Simulation summary

formula; space group; system; theory; remark; defect formation energy [eV]
Mg₄IrPdGe₂; #187; neutral Pd vacancy, 32 atoms per supercell, pure elements as reference; optB88-vdW; doubtful: it includes the strain energy of another functional's geometry; 2.01
Y₂CuCo₃Ge₄; #115; neutral interstitial B, 30 atoms per supercell, pure elements as reference; SevenNet-l3i5 (machine-learned potential); -; 0.83
MnPt₂Ag; #123; neutral Ag antisite on the Mn site, 32 atoms per supercell, pure elements as reference; PBEsol; -; 1.36
HfCu2Al; P63/mmc; neutral Cu vacancy, 32-atom cell, from the pure elements; TM; doubtful: it includes the strain energy of another functional's geometry; 1.59
Ba₃ZnO₄; #167; neutral Ba antisite on the Zn site, 32 atoms per supercell, pure elements as reference; r2SCAN; -; 0.11
Ga₂AlN₂P; #44; neutral Al antisite on the P site, 30 atoms per supercell, pure elements as reference; LDA; doubtful: it includes the strain energy of another functional's geometry; 2.69
ordered Ge₀.₃₇₅Si₀.₆₂₅; #121; neutral Ge antisite on the Si site (next to 3 Ge and 1 Si), 64-atom supercell, Ge-rich conditions; SevenNet-0 (machine-learned potential); -; -0.07
In₂S₂Se; -; neutral S vacancy in a sheet, 35 atoms per supercell, pure elements as reference; r2SCAN; -; 2.14
In4Ga2AsSb5; P3m1; neutral Sb-on-In antisite (site 1 of 4), 36-atom cell, from the pure elements; r2SCAN; doubtful; 1.61
Sn₄GeSi₇; #8; neutral Si vacancy (site 2 of 7), 36 atoms per supercell, pure elements as reference; PBEsol; doubtful: it relaxed to a cell whose proportions differ from the given one's by over 8%; 1.05
Ge₇Si₅; #6; neutral Ge vacancy (site 1 of 7), 24-atom supercell, Ge-rich conditions; PET-MAD-S 1.6 (machine-learned potential); -; 3.24
BeP2; P21/c; neutral Cu interstitial, 24-atom cell, Be-rich; HSE06; -; 1.81
MgSc2Pd3; P4/mmm; neutral Pd vacancy (next to 4 Mg, 6 Pd and 4 Sc), 24-atom cell, from the pure elements; HSE06; doubtful: it includes the strain energy of another functional's geometry; 2.24
Pt₃Pd₃Ge₂Si; #143; neutral Pt vacancy, 27 atoms per supercell, pure elements as reference; PBEsol; -; 1.16
Y2RhSi2; C2/m; neutral Si vacancy (next to 3 Rh, 1 Si and 5 Y), 30-atom cell, from the pure elements; PET-MAD-S 1.6 (machine-learned potential); -; 2.59
zinc bromide (ZnBr₂); -; neutral Br vacancy in a sheet, 36-atom supercell, Zn-rich conditions; HSE06; doubtful: it includes the strain energy of another functional's geometry; 2.68